Tb3Ni6Ga2 (Im-3m): theory against experiment

Lattice constant a. Calculations give 8.899 Å with PBE. Measurements give 8.894 Å (Ce3Ni6Si2 type).